Simulation summary

Task: estimate the DFT-r2SCAN result for LiY3Si2O8F2 (C2/c).
Answer: VB1–VB2 splitting 0.03 eV

Q: What does r²SCAN+rVV10 give for potassium thallium thulium chloride (KTl2TmCl6) (R-3)?
A: The VB1–VB2 splitting is 0.06 eV.